With ensemble Monte Carlo (on r²SCAN's valleys corrected by HSE06), we obtain for wolframite InTaO4 (remark: with couplings borrowed from higher states) a maximum electron drift velocity (T = 600 K) of 0.821 10⁷ cm/s, an electric field to reach 90% of the maximum electron drift velocity at 600 K of 1400 kV/cm, an electron mobility parallel to the electric field at 600 K (Monte Carlo) of 10 cm2/V·s, an electron ⟨E⟩ at 100 kV/cm, 600 K of 0.094 eV, a mean electron velocity over the first 50 nm of travel (E = 100 kV/cm, T = 600 K) of 0.09 10⁷ cm/s and an electron drift velocity at 100 kV/cm and 600 K of 0.10 10⁷ cm/s.
Calculations on RbNaCd3O4 (Cm) (bands: hse06, direction: fastest, kelvin: 600, field: 100, length: 50, alpha: 0.42) with ensemble Monte Carlo (on r²SCAN's valleys corrected by HSE06, with an input set by hand) (remark: with an input chosen by hand) yield a maximum electron drift velocity (T = 600 K) of 1.584 10⁷ cm/s, an electric field to reach 90% of the maximum electron drift velocity at 600 K of 200 kV/cm, an electron drift velocity at 100 kV/cm and 600 K of 0.71 10⁷ cm/s, an electron ⟨E⟩ at 100 kV/cm, 600 K of 0.106 eV, a mean electron velocity over the first 50 nm of travel (E = 100 kV/cm, T = 600 K) of 0.66 10⁷ cm/s and an electron mobility parallel to the electric field at 600 K (Monte Carlo) of 71 cm2/V·s.
With ensemble Monte Carlo (on r²SCAN's valleys corrected by HSE06), we obtain for Ba4SrO5 (I4/m) (remark: still rising where the simulation ends) a maximum electron drift velocity (T = 600 K) of 1.008 10⁷ cm/s.